Computed values

compound	symmetry	system	functional	remark	result
CaY2O4	Cmcm	-	r²SCAN	-	isochoric specific heat at 298 K 0.511 J/(g K)
Sr<sub>3</sub>Sc<sub>4</sub>O<sub>9</sub>	No. 146	holes	r2SCAN with spin–orbit coupling	The holes are so heavy that they may hop rather than move in bands, which the calculation assumes	highest power factor over relaxation time (300 K) 15 ×10¹⁰ W/(m K² s); highest power factor over relaxation time (600 K) 19 ×10¹⁰ W/(m K² s); highest power factor over relaxation time (900 K) 20 ×10¹⁰ W/(m K² s)